Na2PO8Br (space group P3), keeping the Na2PO8Cl lattice / DFT-PBEsol (remark: doubtful) / average nearest-neighbor distance at the 4-coordinate Br site: 1.634 Å